First-principles data

Crystal, Space group, System, Functional, Remark, Result
HfZrO₄ (001) [P-1] [baddeleyite (001)]/Ba₄Sb₂O (001) [I4/mmm] heterointerface, -, -, r2SCAN+rVV10 with HSE06 band edges, -, valence band offset (HfZrO₄ relative to Ba₄Sb₂O) -3.63 eV; conduction band offset (HfZrO₄ relative to Ba₄Sb₂O) 0.777 eV
ZrN (100)/GeS monolayer, -, -, r2SCAN+rVV10 with HSE06 band edges, "the sheet didn't stay whole; this method failed a lab check: a barrier's change between two contacts, against spectra", electron Schottky barrier 0.365 eV; hole Schottky barrier 2.03 eV
P21/c NdPO4(010) on Fm-3m CaF2(111), -, -, r2SCAN+rVV10 with HSE06 band edges, 4f levels left out, valence band offset (NdPO₄ relative to CaF₂) 2.17 eV; conduction band offset (NdPO₄ relative to CaF₂) 0.190 eV
CuTe (001) [Pmmn]/PdAs₂ (110) [Pa-3] interface, -, -, r2SCAN+rVV10, -, separation work 0.447 J m-2; d_min (film–substrate) 2.67 Å; Φ(CuTe) − Φ(PdAs₂) -0.104 eV
Ti3Ni on amorphous HfO2, -, -, r2SCAN meta-GGA, a learned potential made the glass, work function of the separated electrode 3.53 eV; W_sep (unrelaxed) 3.80 J m-2
"InTe (110) [Fm-3m]/ScNi₂ (110) [Fd-3m] interface, coincidence cell 4", -, -, r2SCAN+rVV10, -, separation work 2.47 J m-2; d_min (film–substrate) 2.49 Å; Φ(InTe) − Φ(ScNi₂) -0.00780 eV
YSi₂ (10-10) [P6/mmm]/BAs (110) [F-43m] interface, -, -, r2SCAN+rVV10, this method failed a lab check: work of separation, separation work 1.29 J m-2
Hf₃Rh₂C₂, P-3m1, (01-13) facet, r2SCAN meta-GGA, -, work function 3.91 eV
Au (110) [Fm-3m]/CaB₂O₄ (001) [Pbcn] interface, -, -, r2SCAN+rVV10, this method failed a lab check: work of separation, separation work 0.539 J m-2
Pm-3m AuZn(100) on I4/mmm Ca4Sb2O(001), -, -, r2SCAN+rVV10, -, d_min (film–substrate) 2.74 Å; interface dipole 1.65 eV
film of Cr₃Ge on Ge (110), -, -, r2SCAN meta-GGA, -, interface energy 1.59 J m-2
BiOCl/WTeSe heterobilayer, -, -, r2SCAN+rVV10 with HSE06 band edges, this method failed a lab check: barrier for holes, valence band offset (WTeSe relative to BiOCl) 2.78 eV